MnNbF6 in P-1 by HSE06 -> electronic dielectric constant 2.28, refractive index n 1.51, linear birefringence 0.024, sub-bandgap reflectance 0.041, clamped-ion polarisability 8.47 Å³ per formula unit
double perovskite La2MgGeO6 by r2SCAN -> maximum Pockels coefficient r_max 0.00 pm/V, (n³r)_max 0.00 pm/V, largest n³r divided by the dielectric constant along the field 0.00 pm/V
Ni3O4 in #65, T = 600 K by r2SCAN+U -> 100 × F_cubic/F_harmonic at classical thermal displacements 19, four-phonon share of heat-carrying phonon scattering in per cent 8, wave-like tunneling share of κ_L in percent 4
BaCaTe4 in #125 by r2SCAN+SOC (remark: The undoped crystal's own electrons and holes change the coefficient by 10 μV/K or more up to 10¹⁹ per cm³ at 600 K and up to 10¹⁹ at 900 K, and the second set's often at heavier doping and lower temperature too. Those values, of which some even have their sign reversed, hang on the gap, and on giving electrons and holes the same relaxation time. r2SCAN usually makes a gap too narrow. HSE06 gives these bands a gap of 0.80 eV) -> Seebeck coefficient S_a of the undoped material at 300 K 20 uV/K, Seebeck coefficient S_a of the undoped material at 600 K -14 uV/K, Seebeck coefficient S_a of the undoped material at 900 K -24 uV/K, thermopower S (undoped, c direction, 300 K) 104 uV/K, thermopower S (undoped, c direction, 600 K) 41 uV/K, thermopower S (undoped, c direction, 900 K) -10 uV/K
YCu2O4 in #15 by r2SCAN -> F_vib(50 K) 65 meV per atom, F_vib(100 K) 64 meV per atom, F_vib(200 K) 56 meV per atom, F_vib(298 K) 41 meV per atom, F_vib(600 K) -43 meV per atom, F_vib(1000 K) -209 meV per atom
BaGd2Si3O10 in #11 by r2SCAN and HSE06 -> electronic dielectric constant 3.00, ionic part of the relative permittivity 7.60, refractive index n 1.73, linear birefringence 0.026, sub-bandgap reflectance 0.072, clamped-ion polarisability 21.2 Å³ per formula unit
Zn4InGaO7 in #194 by r2SCAN -> frequency ω of the strongest infrared-active mode 351 1/cm, intensity of the strongest infrared line 1921 km/mol, total intensity of the IR-active modes 7107 km/mol, wavenumber of the highest-lying longitudinal polar phonon 634 1/cm
Ag2SnSe2S in #36 by HSE06+SOC -> n_i(600 K) 1.2e+16 cm^-3, n_i(900 K) 3.1e+17 cm^-3
Sr3MgGeN4 in #52 by r2SCAN -> electron polaron coupling constant α 1.21, electron polaron stabilization energy 61 meV, polaron mass for electrons 0.38 m_e, Fröhlich α (holes) 2.46, stabilisation energy of the hole polaron 127 meV, hole polaron effective mass 2.1 m_e
Tl3ScF6 in #225 by r2SCAN (remark: has imaginary modes; without LO-TO splitting) -> maximum zone-center phonon frequency (no LO-TO splitting) 529 1/cm
Ni5Ge3 in #15 by r2SCAN -> mean vibrational wavenumber of the Ni sublattice 183 1/cm, mean vibrational wavenumber of the Ge sublattice 174 1/cm
potassium tetrachlorocobaltate(II) in #14 by r2SCAN+U+rVV10 and HSE06 -> wavenumber of the highest-lying longitudinal polar phonon 338 1/cm
V2P4S13 in P-1 by r2SCAN+rVV10 -> shortest P–S distance 1.98 Å, shortest V–S distance 2.33 Å
MnGe2F6 in P21/c by r2SCAN+U -> shortest Ge–F distance 1.87 Å, shortest Mn–F distance 2.12 Å
indium(III) arsenate in #62 by r2SCAN -> ΔE_f -1.59 eV/atom [experimental value: InAsO4 (phase not stated): formation enthalpy -233.8 kcal/mol, or -1.69 eV/atom (298 K)]
CsAl(NH2)4 in P4/n, holes by r2SCAN+SOC (remark: The holes are so heavy that they may hop rather than move in bands, which the calculation assumes) -> thermopower S with 1e+18 carriers/cm³ at 900 K 821 uV/K, thermopower S with 1e+19 carriers/cm³ at 900 K 623 uV/K, thermopower S with 1e+20 carriers/cm³ at 900 K 424 uV/K, thermopower S with 1e+21 carriers/cm³ at 900 K 221 uV/K